We ran DFT-PBEsol on CaPbTi2O6 (P4mm) (uniaxial [110] strain of +1.2%) and found that its ⟨ε⊥⟩ is -0.550 %.
We ran PBE+D3(BJ) on WMo3S8 (P-6m2) (uniaxial [11-20] strain of +1.5%) and found that its ⟨ε⊥⟩ is -0.273 %.
When lithium hexachloroniobate (R-3) (uniaxial [0001] strain of -1.6%) is calculated with DFT-PBEsol, the ⟨ε⊥⟩ is 0.518 %.
We ran DFT-PBE on matlockite-type SrFBr (uniaxial [110] strain of -2%) and found that its ⟨ε⊥⟩ is 1.044 %.
We ran DFT-PBE on AlIn (P4/mmm) (uniaxial [001] strain of +1.5%) and found that its ⟨ε⊥⟩ is -0.625 %.
We ran DFT-PBE on SnSiGe2 (I-42d) (uniaxial [001] strain of +2%) and found that its ⟨ε⊥⟩ is -0.509 %.
When Ba3N (P6_3/mcm) (uniaxial [0001] strain of -0.5%) is calculated with DFT-PBE, the ⟨ε⊥⟩ is 0.023 %.
We ran DFT-r2SCAN on Ga5AlN6 (R3) (uniaxial [0001] strain of -0.5%) and found that its ⟨ε⊥⟩ is 0.099 %.
We ran DFT-PBE on 10H-zinc(II) sulfide (uniaxial [0001] strain of -1.2%) and found that its ⟨ε⊥⟩ is 0.282 %.
When YAlGa2N4 (I-4) (uniaxial [001] strain of +0.8%) is calculated with DFT-r2SCAN, the ⟨ε⊥⟩ is -0.314 %.
When WMoSTe3 (P3m1) (uniaxial [1-100] strain of -2.4%) is calculated with rVV10, the ⟨ε⊥⟩ is 0.476 %.
We ran DFT-PBEsol on MgCd2Te3 (P3m1) (uniaxial [11-20] strain of -1.2%) and found that its ⟨ε⊥⟩ is 0.409 %.
When rutile iridium dioxide (uniaxial [001] strain of -2%) is calculated with DFT-r2SCAN, the ⟨ε⊥⟩ is 0.723 %.
We ran DFT-r2SCAN on HfZrWC (P-6m2) (-1% uniaxial strain along [0001]) and found that its ⟨ε⊥⟩ is 0.238 %.
When RbCuTiN2 (P-4m2) (uniaxial [001] strain of -0.75%) is calculated with DFT-PBEsol (remark: doubtful), the ⟨ε⊥⟩ is 0.063 %.
We ran rev-vdW-DF2 on Ge2Bi2Te5 (R3m) (-1.5% uniaxial strain along [1-100]) and found that its ⟨ε⊥⟩ is 0.435 %.
When Zr4Al3C6 (P63/mmc) (-1.5% uniaxial strain along [0001]) is calculated with DFT-r2SCAN, the ⟨ε⊥⟩ is 0.270 %.
When InAlN2 (P3m1) (uniaxial [0001] strain of -1.5%) is calculated with DFT-PBEsol, the ⟨ε⊥⟩ is 0.429 %.
We ran DFT-PBEsol on GaAl3N4 (P3m1) (uniaxial [0001] strain of -1.6%) and found that its ⟨ε⊥⟩ is 0.344 %.
We ran DFT-PBEsol on TiW3C2N2 (P3m1) (uniaxial [1-100] strain of +0.8%) and found that its ⟨ε⊥⟩ is -0.184 %.
When LiFeP (P4/nmm) (uniaxial [001] strain of -1.5%) is calculated with DFT-r2SCAN, the ⟨ε⊥⟩ is 0.279 %.
When WSSe (P-3m1) (uniaxial [11-20] strain of -1.5%) is calculated with PBE+D3(BJ), the ⟨ε⊥⟩ is 0.239 %.
We ran DFT (LDA) on CuNbO3 (R-3c) (uniaxial [1-100] strain of -2.4%) and found that its ⟨ε⊥⟩ is 1.044 %.
We ran DFT-PBEsol on PbSiGe2 (P3m1) (uniaxial [11-20] strain of -2.25%) and found that its ⟨ε⊥⟩ is 0.542 %.